{"compound": "Sc₃TaO₇", "space_group": "Cmcm, orthorhombic", "method": "r2SCAN", "average Bader volume per Sc atom [Å^3]": 8.7, "average Bader volume per Ta atom [Å^3]": 8.7, "average Bader volume per O atom [Å^3]": 13.0}
{"compound": "LaGa₂Sn", "space_group": "P4/mmm, tetragonal", "method": "r2SCAN", "average Bader volume per La atom [Å^3]": 22.2, "average Bader volume per Ga atom [Å^3]": 22.6, "average Bader volume per Sn atom [Å^3]": 28.0}
{"compound": "SrInAs", "space_group": "P3m1, trigonal", "method": "r²SCAN+rVV10", "average Bader volume per Sr atom [Å^3]": 21.3, "average Bader volume per In atom [Å^3]": 32.7, "average Bader volume per As atom [Å^3]": 35.0}
{"compound": "Sr₃Y₂O₆", "space_group": "I4/mmm, tetragonal", "method": "r2SCAN", "average Bader volume per Sr atom [Å^3]": 18.4, "average Bader volume per Y atom [Å^3]": 13.2, "average Bader volume per O atom [Å^3]": 17.7}
{"compound": "La3Ag2Zn7", "space_group": "R-3m", "method": "r2SCAN", "average Bader volume per La atom [Å^3]": 23.4, "average Bader volume per Ag atom [Å^3]": 20.4, "average Bader volume per Zn atom [Å^3]": 18.5}
{"compound": "C9H17NO4", "space_group": "P21", "method": "r²SCAN+rVV10", "average Bader volume per C atom [Å^3]": 6.9, "average Bader volume per H atom [Å^3]": 5.5, "average Bader volume per O atom [Å^3]": 15.9, "average Bader volume per N atom [Å^3]": 9.4}
{"compound": "C₉H₁₆Cl₂NO₈Pr", "space_group": "P1̄, triclinic", "method": "r²SCAN+rVV10", "average Bader volume per N atom [Å^3]": 11.2, "average Bader volume per H atom [Å^3]": 3.8, "average Bader volume per Pr atom [Å^3]": 16.4, "average Bader volume per C atom [Å^3]": 8.9, "average Bader volume per O atom [Å^3]": 16.7, "average Bader volume per Cl atom [Å^3]": 33.4}
{"compound": "Nb₅Ga₄", "space_group": "P6₃/mcm, hexagonal", "method": "r2SCAN", "average Bader volume per Nb atom [Å^3]": 16.0, "average Bader volume per Ga atom [Å^3]": 17.3}